Calculated properties

MoNbCN (P4/mmm) by SevenNet-l3i5 (machine-learned potential) → formation energy -0.36 eV/atom
BaCaF2Cl2 (R-3m) by DFT-PBE → formation energy -2.94 eV/atom